DFT results

Task: estimate the r2SCAN+rVV10 result for a free-standing Hf0.5Zr0.5O2 slab (parent phase: monoclinic P21/c, orientation: (010), cation layers: 6) (Hf and Zr ordered on alternate planes, bare slab biaxially strained by +3%) (remark: not checked against measurements).
Answer: σ_surf along the 5.26 Å cell vector (tension-positive convention) 2.70 N/m and magnitude of the surface shear stress along the 5.26 Å cell edge 0.21 N/m